Calculated properties

Formula & Symmetry & Functional & Remark & Energy of mixing from CsPbBr3 and CsPbI3 in the Pm-3m structure [meV/atom] \\
\hline
CsPbI2Br perovskite & P4/mmm & DFT-LDA & doubtful: it includes the strain energy of another functional's geometry & 1.994 \\